DFT results

compound & space group & method & result \\
\hline
Ga₃ScSe₄Te₂ & C2 & BEEF-vdW & DOS near EF (about ±0.4 eV) 0.404 states/eV per atom \\
Mg3ZnZr4Bi4 & I4mm & BEEF-vdW & DOS near EF (about ±0.4 eV) 0.482 states/eV per atom \\
AgAlCdMnO₄ & I4̄ & PBEsol & DOS near EF (about ±0.4 eV) 0.383 states/eV per atom; DOS spin polarization near EF 93.69 %; polycrystalline shear modulus in the Voigt-Reuss-Hill approximation 14.99 GPa; isotropic Young's modulus in the Voigt–Reuss–Hill (VRH) scheme 43.17 GPa; largest normal-mode wavenumber at the simulation cell's Brillouin-zone center 687.6 cm⁻¹; maximum local spin moment 3.963 Bohr magnetons \\
AlInO₈Os₂ & P1̄ & r²SCAN & DOS near EF (about ±0.4 eV) 0.266 states/eV per atom; DOS spin polarization near EF -3.81 %; maximum local spin moment 1.291 Bohr magnetons \\
Ti2WC2Si & P3m1 & PBEsol & DOS near EF (about ±0.4 eV) 0.384 states/eV per atom; polycrystalline shear modulus in the Voigt-Reuss-Hill approximation 136.1 GPa; isotropic Young's modulus in the Voigt–Reuss–Hill (VRH) scheme 339.8 GPa; C11 373.1 GPa; C12 148.2 GPa; C13 149.6 GPa \\
Co2ZrGe2 & I4/mmm & WC & DOS near EF (about ±0.4 eV) 0.709 states/eV per atom \\
BaCu₂O₃ & Cmmm & HSE06 & DOS near EF (about ±0.4 eV) 0.217 states/eV per atom \\
AgAl₃Ti₄ & I4/mmm & HSE06 & DOS near EF (about ±0.4 eV) 0.677 states/eV per atom; largest normal-mode wavenumber at the simulation cell's Brillouin-zone center 321.6 cm⁻¹; enthalpy of mixing ΔH_mix from the P4/mmm end members TiAl and TiAg -11.85 meV/atom \\